Computed values

Si adatom layer on the (111) face of copper, slab area 0.9 × 10⁻¹⁴ cm² per cell / optB88-vdW//rev-vdW-DF2 (remark: lies above a mixture of thinner and denser layers in rev-vdW-DF2) / mean formation energy per adsorbate at 4.4 per nm², against SiH4(g) and H2(g) -0.04 eV / mean formation energy per adsorbate at 6.7 per nm², against SiH4(g) and H2(g) -0.06 eV / mean formation energy per adsorbate at 8.9 per nm², against SiH4(g) and H2(g) -0.15 eV / mean formation energy per adsorbate at 11.1 per nm², against SiH4(g) and H2(g) -0.21 eV
layer of O adatoms on the Si-terminated (110) surface of Mo5Si3, slab area 1.01 × 10⁻¹⁴ cm² per cell / rev-vdW-DF2 (remark: not checked against measurements) / adsorbate formation energy averaged over the layer, 1.0 nm⁻², with the chemical potential set by O2(g) -3.61 eV / adsorbate formation energy averaged over the layer, 4.0 nm⁻², with the chemical potential set by O2(g) -3.55 eV / adsorbate formation energy averaged over the layer, 6.0 nm⁻², with the chemical potential set by O2(g) -3.58 eV / adsorbate formation energy averaged over the layer, 8.0 nm⁻², with the chemical potential set by O2(g) -3.55 eV / adsorbate formation energy averaged over the layer, 9.9 nm⁻², with the chemical potential set by O2(g) -3.51 eV
atomic Ti overlayer on the N-Ti co-terminated (100) face of TiN, slab area 1.07 × 10⁻¹⁴ cm² per cell / rev-vdW-DF2 (remark: not checked against measurements; lies above a mixture of thinner and denser layers in rev-vdW-DF2; the program warned about an electronic state) / ΔE_f per adsorbate at 7.5 nm^-2 vs. Ti(s), mean 0.53 eV / ΔE_f per adsorbate at 13.0 nm^-2 vs. Ti(s), mean 0.17 eV
CN adlayer on the Si-terminated MoSi2(112) surface (tetragonal phase), slab area 1.24 × 10⁻¹⁴ cm² per cell / RPBE//rev-vdW-DF2 (remark: not checked against measurements; the surface itself rearranges; lies above a mixture of thinner and denser layers in rev-vdW-DF2; may be far too high, as forms that rebuild the surface were set aside) / average formation energy ΔE_form per adsorbed species at 12.9 adsorbates/nm², with gaseous CH4, NH3 and H2 as references 3.48 eV
atomic carbon adsorbate layer on the Sc/Si-terminated ScSi(010) slab (bulk cell with c < a < b), slab area 1.16 × 10⁻¹⁴ cm² per cell / rev-vdW-DF2 (remark: not checked against measurements; the surface itself rearranges; may be far too high, as forms that rebuild the surface were set aside) / mean formation energy per adsorbate at 10.3 per nm², against CH4(g) and H2(g) 2.05 eV
an adlayer of atomic P on Rh(111), 1.01 nm² cell / RPBE//rev-vdW-DF2 (remark: the surface itself rearranges; lies above a mixture of thinner and denser layers in rev-vdW-DF2) / mean formation energy per adsorbate at 17.9 per nm², against PH3(g) and H2(g) -0.41 eV
SiH adsorbed on Ni/Si-terminated NiSi(111), slab area 1.16 × 10⁻¹⁴ cm² per cell / optB88-vdW//rev-vdW-DF2 (remark: not checked against measurements) / mean formation energy per adsorbate at 0.9 per nm², against SiH4(g) and H2(g) -0.86 eV / mean formation energy per adsorbate at 2.6 per nm², against SiH4(g) and H2(g) -0.85 eV / mean formation energy per adsorbate at 7.8 per nm², against SiH4(g) and H2(g) -0.38 eV / mean formation energy per adsorbate at 10.4 per nm², against SiH4(g) and H2(g) -0.33 eV / mean formation energy per adsorbate at 12.1 per nm², against SiH4(g) and H2(g) -0.22 eV
adsorbed HCOO on the (0001) surface of ruthenium, slab area 1.02 × 10⁻¹⁴ cm² per cell / r²SCAN+rVV10//rev-vdW-DF2 (remark: lies above a mixture of thinner and denser layers in rev-vdW-DF2) / average formation energy ΔE_form per adsorbed species at 2.9 adsorbates/nm², with gaseous H2O, CH4 and H2 as references 0.62 eV / average formation energy ΔE_form per adsorbed species at 3.9 adsorbates/nm², with gaseous H2O, CH4 and H2 as references 0.60 eV